1. diamond cubic Si (Fd-3m), Rh on Si's site, charge 0, spin 1/2, about C3v symmetry, nucleus: Si with 4 Si at 2.34 to 2.35 Å, 2.34 Å from the atom with the most spin, mean of 3 alike: PBEsol on HSE06 geometries (remark: sensitive to the k-mesh) local spin population from Voronoi analysis 0.016 electrons